Computed values

Q: What does r2SCAN give for Ti3NH4 (space group R-3m, rhombohedral)?
A: The net spin moment is 0.00 μB per atom.

Task: estimate the r2SCAN result for TaVCr (space group Imma).
Answer: net spin moment 0.00 μB per atom

Task: estimate the r²SCAN+U result for CuVF8 (space group P-1, triclinic).
Answer: net spin moment 0.00 μB per atom

Q: What does r2SCAN give for NiTaReO6 (space group P42nm)?
A: The net spin moment is 0.00 μB per atom.

Q: What does r²SCAN+U give for FeNbBr6 (space group C2/m, monoclinic) (remark: the magnetic order is undecided)?
A: The net spin moment is 0.62 μB per atom.

Q: What does r²SCAN+rVV10 give for Cs3ScCl6 (space group P2_1/c, monoclinic)?
A: The net spin moment is 0.00 μB per atom.

Q: What does r2SCAN give for TlFe(SeO4)2 (space group P-3, trigonal)?
A: The net spin moment is 0.00 μB per atom.

Q: What does PBE give for CeTi2O6 (space group C2/m)?
A: The net spin moment is 0.00 μB per atom.

Task: estimate the r2SCAN result for SiO2 (space group I-4m2).
Answer: net spin moment 0.00 μB per atom

Task: estimate the r2SCAN result for Li5Pt2H12 (space group R-3m, rhombohedral).
Answer: net spin moment 0.00 μB per atom

Q: What does PBE give for Nb5B12 (space group P6/mmm)?
A: The net spin moment is 0.00 μB per atom.

Task: estimate the r2SCAN result for Rb2Mn3Se4 (space group Ibam, orthorhombic).
Answer: net spin moment 0.00 μB per atom

Task: estimate the r2SCAN result for CsMnTcF6 (space group Imma, orthorhombic).
Answer: net spin moment 0.00 μB per atom

Q: What does PBE give for GaAs?
A: The net spin moment is 0.00 μB per atom.

Task: estimate the r²SCAN+rVV10 result for Na3LaSb2 (space group I-42d).
Answer: net spin moment 0.00 μB per atom

Q: What does r2SCAN give for Ni4Be3H (space group I-4m2)?
A: The net spin moment is 0.00 μB per atom.

Q: What does r2SCAN give for RbAlH2 (space group Pnma)?
A: The net spin moment is 0.00 μB per atom.

Q: What does r2SCAN give for K2Zn2Te3 (space group Amm2)?
A: The net spin moment is 0.00 μB per atom.

Task: estimate the PBE0 result for HfO2 (space group P4_2/nmc, tetragonal).
Answer: net spin moment 0.00 μB per atom

Q: What does r2SCAN give for MgRhIn (space group Pmmm, orthorhombic)?
A: The net spin moment is 0.00 μB per atom.

Task: estimate the HSEsol result for Ra2SbBr (space group R-3m, rhombohedral).
Answer: net spin moment 0.00 μB per atom

Q: What does r2SCAN give for Cs2AgGdBr6 (space group Fm-3m) (remark: the magnetic order is undecided)?
A: The net spin moment is 0.70 μB per atom.

Q: What does PBE give for ordered DyOI0.5Cl0.5 (space group Cmcm, orthorhombic) (remark: 4f moments left out)?
A: The net spin moment is 0.00 μB per atom.

Q: What does r²SCAN+rVV10 give for BaCa2Br6 (space group P-31m, trigonal)?
A: The net spin moment is 0.00 μB per atom.

Task: estimate the LDA result for Mo3Fe2GeN (space group Fd-3m).
Answer: net spin moment 0.00 μB per atom

Task: estimate the PBE result for CrMnAs2 (space group Pmn21).
Answer: net spin moment 0.99 μB per atom

Q: What does PBEsol give for MnRhPtZn (space group P4mm, tetragonal)?
A: The net spin moment is 0.00 μB per atom.

Task: estimate the r2SCAN result for Ca2Mo3O8 (space group R3m, rhombohedral).
Answer: net spin moment 0.00 μB per atom

Task: estimate the r²SCAN+rVV10 result for TcF6 (space group R-3m).
Answer: net spin moment 0.00 μB per atom

Task: estimate the r2SCAN result for Ni2PtZn5 (space group I4/mmm, tetragonal).
Answer: net spin moment 0.00 μB per atom

Q: What does r²SCAN+U+rVV10 give for MoO(OH)3 (space group P1, triclinic)?
A: The net spin moment is 0.12 μB per atom.

Q: What does r²SCAN+rVV10 give for Ag2Y2MgTe5 (space group R3m, rhombohedral)?
A: The net spin moment is 0.00 μB per atom.